Calculated properties

formula, symmetry, case, method, remark, result
the reaction Co(CH2CHCH2)(CO)3* → Co(CH2CHCH)(CO)3* + H* on Co(0001), -, -, harmonic transition-state theory on rev-vdW-DF2, this method missed its lab check on barriers; a ligand is bound by another atom than usual; it probably has a faster way to split, log10 of the rate constant of the forward reaction in s⁻¹ at 200 °C 9.1; log10 of the rate constant of the forward reaction in s⁻¹ at 300 °C 9.8; log10 of the rate constant of the forward reaction in s⁻¹ at 400 °C 10.3
"OH-terminated SiO2(101) (α-cristobalite, single silanols, 4.9 OH nm⁻²)", -, "etch step (*NH)(*O)2SiF + HCl(g) → (*NH)(*O)SiClF + *OH (HCl breaking the Si-O back bond; NH in place of one of the site's O neighbours), 1.63 nm² supercell", HSE06-D3(BJ)//r²SCAN+rVV10 with a ωB97M-V cluster correction, not checked against measurements, E_ads = E(surface + reactant) − E(surface) − E(reactant) -0.35 eV; product energy minus the sum of the isolated reactant energies 0.84 eV
non-crystalline In–Ga–Zn oxide with [In]:[Ga]:[Zn] = 10:1:1, -, "O atom (bonded to 3 In and 1 Zn; 2.77 Å from the defect) at an O vacancy with one H 3.1 Å away (charge -1; as H on metal; the missing O was bonded to 4 In; the metals nearest to the vacant site are In at 1.7 Å, In at 1.9 Å, In at 2.2 Å, In at 3.1 Å and In at 3.7 Å)", r2SCAN, "not checked against measurements; a learned potential made the glass; it may ionize in a larger cell; metals trap two of the electrons, and in HSE06 such forms are almost never as stable as charge +1; without the cell's charged background, about 0.2 eV higher per unit of positive charge; with the core hole its sign may differ", O 1s XPS binding energy shift (initial-state approximation) referenced to the mean of all O sites in the defect-free film 0.39 eV; change in the atom's initial-state O 1s binding energy on introducing the defect -0.10 eV
"first transition state in the aqueous cleavage of the Si-Si bond of SiH2-Si on an edge of a ten-atom cage cut from silicon and capped with H, as on a (100) face (a cluster model of silicon) by OH⁻ with N(CH3)4⁺", -, "3 further explicit waters, etchant at 1 mol/L, its parts already together, associative path; at this point: Si-O forms", B3LYP-D4/C-PCM, -, "Si–Si_LG distance (LG: leaving group) 2.339 angstrom; imaginary frequency (absolute value) 87 cm-1; forming Si–O bond distance 2.398 angstrom; ∠(forming bond, bond to LG) 87 degrees"
gas-phase dissociation Cu(acac)(PMe3)⁺ → Cu(PMe3)⁺ + acac, -, acac: acetylacetonato, ωB97M-V//ωB97X-D3(BJ), not checked against measurements; the double hybrid and the other functionals disagree, energy change on dissociation at 0 K 2.76 eV
non-crystalline In–Ga–Zn oxide with [In]:[Ga]:[Zn] = 2:1:2, -, "Zn atom (neighbours O at 1.84, 1.89 and 1.98 Å; nearest metal In at 3.09 Å; 2.76 Å from the defect) at an O vacancy (charge +2; the missing O was bonded to 2 In and 1 Zn; nearest metals In at 2.3 Å, Zn at 2.6 Å, Zn at 2.8 Å, In at 2.9 Å and Zn at 3.2 Å)", LAK on r²SCAN geometries, such values missed their lab check; a learned potential made the glass, ⁶⁷Zn quadrupolar coupling constant C_Q 48.8 MHz; quadrupolar asymmetry 0.63
anatase TiO2 co-doped with 1 Y and 1 P on Ti sites per 16 formula units, -, "lowest-energy arrangement found, stress-free relaxation, space group Pm, anatase axes a ≤ b, mechanically clamped single domain at 0 K", LDA, "the same calculation in r2SCAN+rVV10 missed its lab check; the cell is polar, so this may be a frozen ferroelectric's response", smallest principal value of the zero-frequency dielectric tensor 22.5; second-largest principal static dielectric constant 49.3; largest principal static dielectric constant 59.1
B3 AlAs, -, "oxygen atom occupying an arsenic lattice site (O_{As}), N↑ − N↓ equivalent to 1 μB at q = 0 and 0 μB at q = -1", DD-r²SCAN, such values missed their lab check, "relaxation energy in charge state 0, from the equilibrium geometry of charge state -1 0.95 eV; relaxation energy in charge state -1, from the equilibrium geometry of charge state 0 0.69 eV"
O_i near Al2O3/As-terminated In0.5Ga0.5As(001), -, "3.1 Å into the In0.5Ga0.5As from interface 1, the upper As-terminated (001) face of In0.5Ga0.5As against Al2O3, bonded to 1 As + 1 Ga at charge 0, bonded to 1 Al + 1 Ga at charge -2", TASK, one site in one model; its depth differs with its charge; the same calculation in HSE06 missed its lab check, 0/-2 trap level above the In0.5Ga0.5As valence band edge 0.47 eV
P21/c monoclinic ZrO2 with 6.25% La and 6.25% Sc cation-site substitution and 3.12% compensating O-site vacancies, -, "σ = 0, single SQS configuration, Zr28La2Sc2O62", r2SCAN, not checked against measurements, average high-frequency dielectric constant ε∞ 4.76
amorphous In2O3, -, "O atom (neighbours In at 2.07 Å (which has 5 O), In at 2.12 Å (6 O), In at 2.20 Å (5 O); 2.66 Å from the defect) at interstitial H (charge -1; as H on metal; nearest metals In at 1.8 Å, In at 2.0 Å, In at 2.9 Å, In at 3.1 Å and In at 3.1 Å)", r2SCAN, "not checked against measurements; a learned potential made the glass; usually not the lowest form at this charge; includes a lasting rearrangement of the glass; without the cell's charged background, about 0.2 eV higher per unit of positive charge; with the core hole its sign may differ", O 1s XPS binding energy shift (initial-state approximation) referenced to the mean of all O sites in the defect-free film -0.36 eV; change in the atom's initial-state O 1s binding energy on introducing the defect -0.48 eV
F-terminated β-Ga2O3(010) (11.6 F/nm²), -, "ligand transfer F* + CH3COCl → Cl* + CH3COF, which hands Cl to a top Ga atom (originally bonded to 3 F and 2 O), surface unit cell of 1.37 nm²", r²SCAN+rVV10, "not checked against measurements; the surface is metastable, as it has a lower form", E_ads of the reactant prior to reaction (more negative = stronger binding) -1.20 eV
the reaction MoCl4* + H* → MoCl3* + HCl* on Mo(321) precovered with 10.8 H per nm², -, 1.11 nm² cell, harmonic transition-state theory on optB88-vdW//rev-vdW-DF2, "the same calculation in rev-vdW-DF2 missed its lab check on clean surfaces' barriers; an adsorbed state may be short-lived; it may split as it lands; the layer rearranges into a higher form than its reference, and a lower one may exist; only an estimate, as no saddle converged; may be too fast, as any rise to the separated fragments isn't counted", "log10 of the forward rate coefficient in s⁻¹ per surface site at 200 °C, for unit coverages of the reactants -7.4; log10 of the forward rate coefficient in s⁻¹ per surface site at 300 °C, for unit coverages of the reactants -3.5; log10 of the forward rate coefficient in s⁻¹ per surface site at 400 °C, for unit coverages of the reactants -0.8"
amorphous oxide of In and Ga in the atomic ratio 2:1, -, "O atom (bonded to 4 In; to 4 In and 1 Ga without the defect; 3.65 Å from the defect) at interstitial H (charge +1; as a hydroxyl; nearest metals In at 2.3 Å, In at 2.6 Å, In at 2.7 Å, In at 2.7 Å and Ga at 3.0 Å)", r2SCAN, "not checked against measurements; a learned potential made the glass; without the cell's charged background, about 0.2 eV higher per unit of positive charge; with the core hole its sign may differ", O 1s XPS binding energy shift (initial-state approximation) referenced to the mean of all O sites in the defect-free film -0.43 eV; change in the atom's initial-state O 1s binding energy on introducing the defect 0.00 eV
baddeleyite (ZrO2), -, "germanium–niobium complex (Ge_{Zr}–Nb_{Zr}), charge 0, spin 1/2, about C1 symmetry, nucleus: Ge with 3 O at 1.84 to 1.86 Å, part of the defect and with the most spin", HSE06, this charge is never the stable one, germanium-73 quadrupole coupling constant (QCC) 30.7 MHz; η_EFG 0.50; local spin population from Voronoi analysis 0.485 electrons; s contribution to the site's PAW-sphere spin magnetisation 0.293 electrons; net p-electron spin within the atom's projector augmented-wave sphere 0.141 electrons; atomic d spin population ρd (PAW sphere) -0.001 electrons
Ge–Si bond oxidation reaction between GeH(SiH3)(OH)-SiH3 (cluster representation of SiGe) and the aqueous H2O2/HCl system, -, "extra explicit H2O: 3, etchant: 1 M and preassociated, oxidation: multistep", ωB97M-V/C-PCM//B3LYP-D4, this method missed its lab check; ωB97M-V's barriers for Ge and SiGe are far above those from measured etch rates, largest free energy barrier at 25 °C measured from the reactants or any preceding minimum 87.2 kJ mol⁻¹; base-10 logarithm of the per-bond Eyring rate in s⁻¹ at 25 °C and a pre-associated etchant concentration of 1 mol L⁻¹ -2.5
amorphous oxide of Ga and Zn in the atomic ratio 2:1, -, "O atom (neighbours Ga at 1.84 Å (which has 5 O), Ga at 1.88 Å (4 O), Zn at 1.96 Å (4 O)), defect-free quenched configuration #7, spectral broadening 1 eV, measured ZnO peak used as the energy calibration standard", r²SCAN with a full core hole, not checked against measurements; a learned potential made the glass, absolute height of the 1st of 4 peaks in the oxygen K-edge absorption spectrum 1.04 Mb; X-ray absorption cross-section σ at the 2nd of 4 O K-edge peaks 0.97 Mb; O K-edge NEXAFS cross section at the 3rd of 4 maxima 0.59 Mb; O K-edge XAS peak cross-section (peak 4 of 4) 0.36 Mb
short-circuited TiN(111)/Al0.67Sc0.33N(0001)/TiN(111) capacitor with a wurtzite film and Ti-terminated electrodes, -, "8 cation planes thick, ordered alloy with zigzag chains of the rarer cation, rock-salt TiN strained to fit the film, single domain, with 1/3 F added for each outermost cation at its top interface, polarized away from the top interface", TASK on r²SCAN+rVV10 geometries, "not checked against measurements; the electrode is strained by up to 5.6%; an interface reacted; a band edge is near the Fermi level in r2SCAN+rVV10, so carriers may spill into the film", electric field in the film perpendicular to the interfaces (positive in the polarisation direction) 8.7 MV/cm
"aqueous InCl2(H2O)-OIn(OH)2(H2O) + HCl reaction (In–O cleavage, In2O3 cluster model)", -, "pathway with the new ligand coordinating to the metal first, 3 additional explicit waters, preformed etchant complex at 1 mol/L", ωB97M-V/C-PCM//B3LYP-D4, "this method missed its lab check; the change with temperature is unreliable; the metal has fewer neighbors than in many solids, so may react far more easily than its film; the metal may hold too few waters; ωB97M-V's barriers on metals are below measured ones; forms with a further bridge, which can be much lower, were left out", base-10 logarithm of the per-bond Eyring rate in s⁻¹ at 80 °C and a pre-associated etchant concentration of 1 mol L⁻¹ 5.6
HfZrO4, Pc, "aluminum–nitrogen complex (Al_{Hf}–N_{O}), polar orthorhombic phase, Hf and Zr in alternate (001) planes, charge +3, spin 1/2, on the O site with 2 Hf and 1 Zr at a mean 2.11 Å, about C1 symmetry, nucleus: Zr with 7 O at 2.05 to 2.32 Å, 3.11 Å from the atom with the most spin", PBEsol on HSE06 geometries, -, quadrupolar coupling constant of ⁹¹Zr -23.9 MHz; local spin population from Voronoi analysis 0.014 electrons
"•As≡Ga2Al dangling bond with an added H, near the Al2O3/GaAs(001) interface with As termination", -, "interface 2: GaAs(001)/Al2O3, lower GaAs face, As termination, 1.0 Å into GaAs", TASK, one site in one model; shallow levels aren't counted; a lower structure may be missing, defect charge q stable over the whole GaAs bandgap 0.00 e
the gas-phase abstraction Nb(CH3)3Cl2 + H → Nb(CH2)(CH3)2Cl2 + H2, -, -, ωB97X-D3(BJ), -, reacting C-H bond length in reactant 1 1.10 angstrom; Mayer bond order in reactant 1 of the C–H bond involved in the reaction 0.92; atomic charge of Nb in the first reactant from Hirshfeld population analysis 0.79 e; Hirshfeld charge q(C) at the first reactant's reaction site -0.28 e
AlN(000-1) under H coverage, -, "neutral Y atom on Al's site, one top atom in four left bare, the rest capped with H, 1.00 nm² cell", rev-vdW-DF2//r²SCAN+rVV10, r2SCAN+rVV10 missed its lab check, segregation energy from the sixth atomic layer to the second atomic layer (negative if favourable) -0.23 eV
"threefold-coordinated Si atom with one dangling bond and three C neighbours, near the interface between SiO2 and 4H-SiC(1-100)", -, "0.2 Å into the 4H-SiC from interface 1, total charge 0, reaction: Si• + H2O → Si-OH + H", r²SCAN+rVV10 + transition-state theory with a kT/h prefactor, one path at one site in one model; the products have a lower arrangement; not checked against measurements, zero-point-corrected log10 of the reverse reaction rate in s⁻¹ at 125 °C 5.2; zero-point-corrected log10 of the reverse reaction rate in s⁻¹ at 400 °C 8.6